{"compound": "gas-phase reaction SnH3(OEt) → SnH3(OH) + C2H4", "method": "ωB97M(2)//PBE0-D3(BJ)", "remark": "not checked against measurements", "activation enthalpy at 298 K (one step) [kJ/mol]": 257.1}
{"compound": "gas-phase reaction SiMe3(NMe2) + NH3 → SiMe2(NH2)(NMe2) + CH4", "method": "r2SCAN-D4//PBE0-D3(BJ)", "remark": "not checked against measurements; the barrier from the reactants' complex may be much higher", "activation enthalpy at 298 K (one step, from separated reactants) [kJ/mol]": 196.9}